{"compound": "beta-Ga2O3", "space_group": "C2/m", "system": "Cr on Ga's site, in its lowest form at each charge", "method": "DD-r2SCAN", "remark": "not checked against measurements", "relaxation volume in charge state +1 with the Fermi level at the valence band maximum [Å³]": -2.0, "trace of the relaxation volume tensor for q = +1, E_F at the CBM [Å³]": 5.2}
{"compound": "electron-induced loss of a singly charged oxygen cation from gas-phase AsOCl3 leaving neutral AsCl3 and 2 free electrons", "method": "CCSD(T)//ωB97X-D3(BJ)", "remark": "not checked against measurements", "0 K thermochemical threshold energy [eV]": 16.63}
{"compound": "Mo", "space_group": "Im-3m", "system": "[1-10] step on the (110) surface, unreconstructed monatomic step, vicinal (5 5 -2) surface, terrace width 7.8 Å, averaged over Mo atoms with coordination number 10 (cutoff 3.25 Å)", "method": "DFT-PBEsol", "outward relaxation perpendicular to the vicinal surface relative to the bulk-terminated position [Å]": -0.10, "average relative bond-length change Δd/d_bulk [%]": -1.5, "mean energy of the filled d states (E_F set to zero) [eV]": -2.34}
{"compound": "CoSi2", "system": "{100}-microfaceted close-packed step (A step) on the (111) surface, cubic fluorite, unreconstructed, terrace termination: full Si-Co-Si layer, step height: one layer, vicinal plane: (112), terrace width: 8.7 Å, edge: second lowest in PBEsol energy at midpoint μ, least coordinated edge atom: Si (CN 5), edge composition: stoichiometric", "method": "DFT-PBEsol", "remark": "such dipoles came out smaller than the few measured ones", "electric dipole moment of one repeat length of step (positive for work function change ΔΦ < 0) [D]": 0.222}
{"compound": "hydroxylated α-cristobalite SiO2(101) (single silanols, 4.9 OH/nm²)", "system": "band of the wag of SiH2 bonded to I and O (mixed with the bend of OH bonded to Si; one mode per cell) at the reacting site after the step O-H* + SiH2I2 → O-SiH2I* + HI, 1.6 nm² supercell", "method": "r2SCAN+rVV10", "remark": "such values missed their lab check in r2SCAN+rVV10; the product may have lower forms", "harmonic frequency [cm-1]": 866}
{"compound": "step in which adsorbed CH3C(CH2)C(CH2)(CH3)O and adsorbed O react to give adsorbed CH3C(CH)C(CH2)(CH3)O and adsorbed OH on Ru(0001)", "method": "optB88-vdW//rev-vdW-DF2", "remark": "not checked against measurements", "reaction energy for separately adsorbed reactants and products [eV]": 0.53}
{"compound": "the reaction RhH(PF3)4(g) + 1/4 CH3CH2OH(g) → Rh(s) + 4 PF3(g) + 1/2 CH4(g) + 1/4 H2O(g)", "method": "CCSD(T) with measured sublimation enthalpies", "298 K reaction enthalpy [eV]": 1.49}
{"compound": "a-In–Ga–Zn–O with cation ratio In:Ga:Zn = 2:1:1", "system": "Ga atom (bonded to 4 O at 1.80 to 1.93 Å) (the lower in coupling of 2 such), quenched structure 6, no defects", "method": "HSE06 on r2SCAN geometries", "remark": "such values missed their lab check; a learned potential made the glass", "C_Q (e²qQ/h) of ⁷¹Ga [MHz]": 25.3}
{"compound": "the gas-phase ion-pair formation e⁻ + MgCl(NHMe) → MgCl⁻ + NHMe⁺ (rearranged) + e⁻", "method": "ωB97M-V//ωB97X-D3(BJ)", "remark": "not checked against measurements", "0 K thermochemical threshold energy [eV]": 7.50}
{"compound": "2×1-reconstructed Ge(001), otherwise H-terminated", "system": "reaction Si3H8(g) → Si2H5* + SiH3* (dissociative adsorption) at the two atoms of one dimer (bare Ge and bare Ge), surface cell area 2.56 nm²", "method": "transition-state theory on HSE06-D3(BJ)//r2SCAN+rVV10", "remark": "r2SCAN+rVV10 missed its lab check on barriers; one fragment hasn't reached its own site", "log₁₀ of the rate of crossing the barrier from the gas, per free site, in s⁻¹, at p = 1 Torr and T = 300 °C": 3.7, "log₁₀ of the rate of crossing the barrier from the gas, per free site, in s⁻¹, at p = 1 Torr and T = 400 °C": 3.2, "log₁₀ of the rate of crossing the barrier from the gas, per free site, in s⁻¹, at p = 1 Torr and T = 500 °C": 2.8, "log10 of the surface reaction rate constant in s⁻¹, starting from the adsorbed state, at 300 °C": 9.5, "log10 of the surface reaction rate constant in s⁻¹, starting from the adsorbed state, at 400 °C": 9.8, "log10 of the surface reaction rate constant in s⁻¹, starting from the adsorbed state, at 500 °C": 10.0}
{"compound": "SiCl3I adsorbate on NiSi2(111), Si-terminated", "method": "detailed balance with unit sticking on rev-vdW-DF2", "remark": "this method missed its lab check on binding energies", "lg(k_des/s⁻¹) at T = 200 °C": 12.1, "lg(k_des/s⁻¹) at T = 300 °C": 12.8, "lg(k_des/s⁻¹) at T = 400 °C": 13.3}
{"compound": "AlN(10-10) with all Al on-top sites singly occupied by NH2 and all N on-top sites by H", "system": "band of the rock of NH2 bonded to Al (mixed with the wag of NH2 bonded to Al; the higher in wavenumber of 2 such; one mode per cell) at the reacting site after the step N-H* + HfCl4 → N-HfCl3* + HCl, 0.9 nm² supercell", "method": "rev-vdW-DF2", "remark": "not checked against measurements; the product may have lower forms", "I_IR per cell (E ⊥ surface) [km/mol]": 1.6}